Computed values

formula  space group  functional  density of electronic states at ε_F [per eV per atom]
Ca3Mg2Ni7  R-3m  r²SCAN  0.72
LaIrAl3  I4mm  r²SCAN  0.56
Rh3PtGe4  Pm  r²SCAN  0.27
ErNiAl4  Cmcm  r²SCAN  0.31
NiPtGa  Pnma  r²SCAN  0.48
Mg8Pd2Al  C2/m  r²SCAN  0.33
Y2Pd4InSi3  P-4m2  r²SCAN  0.47
CaAg3  R-3m  r²SCAN  0.33
FeRh6Ir  P4/mmm  r²SCAN  0.82
Y6Ir2Sn  Immm  r²SCAN  0.55
Fr5Pt3N3  P-62m  r2SCAN+rVV10  0.31
Ag3Br4  I4_1/amd  r2SCAN+rVV10  0.73